Simulation summary

MgIn2HfO6(11-20) [P-3m1], 5.2 Å slab by HSE06@PBE → ionization potential (IP) 6.78 eV
TiTaCN(11-20) [R3m], 7.7 Å slab by r2SCAN (remark: doubtful: it includes the strain energy of another functional's geometry) → γ_surf 3.20 J/m²
ordered ZnS0.5Se0.5 [Cm] by MACE-MPA-0 (machine-learned potential) → formation energy from the elements -0.76 eV per atom
AgCuIn4, slab model of the (100) surface, about 10 Å thick, with palladium in place of the outermost indium by PBEsol → work function 4.58 eV
ferroelectric LN [R3c] by PBEsol → orientationally averaged electronic relative permittivity ε_r,∞ 5.483, direction-averaged n(0) 2.341, Δn (n_e − n_o) -0.036; vs measured: electronic permittivity = 4.5 (single crystal, at 1060 nm, square of refractive index at 1.06 um), refractive index = 2.2 (at 1550 nm), size of the birefringence = 0.0898 (single crystal, at 650 nm)
rock-salt barium monoselenide [Fm-3m] by HSE06+D3(BJ) → calculated bandgap energy 2.72 eV; vs measured: band gap = 3.7 eV
zinc-blende GaP [F-43m], (110) surface, 9.7 Å film by MACE-MPA-0 (machine-learned potential) → γ_surf 0.75 J/m²; vs measured: surface energy = 1.9 J/m² (zinc-blende, (110) face)
ThCu2 [P6/mmm], neutral Ar interstitial defect, supercell size: 36 atoms, chemical potential limit: Cu-rich by r2SCAN → formation energy 5.70 eV